Calculated properties

When Ru(CH3C(O)CC(CH3)O)(acac) adsorbed on Ru/Si-terminated CsCl-type RuSi(110) (acac: acetylacetonate) is calculated with rev-vdW-DF2, the closest Ru(ads)–Si(surf) contact is 2.37 angstrom, the minimum Ru-Ru bond length between adsorbate and surface is 2.88 angstrom, the closest C(ads)–Ru(surf) contact is 2.15 angstrom, the closest O(ads)–Si(surf) contact is 1.75 angstrom, the largest C-C bond length inside the adsorbate is 1.51 angstrom and the d_max(Ru-O) within the adsorbate is 2.11 angstrom.